{"formula": "HgCdAsBr", "sg": "P2/m", "xc": "r2SCAN+rVV10", "max(⟨m_e*⟩, ⟨m_h*⟩) [m_0]": 0.45}
{"formula": "Cd2AsBr", "sg": "Pmc2_1", "xc": "r2SCAN+rVV10", "max(⟨m_e*⟩, ⟨m_h*⟩) [m_0]": 0.81}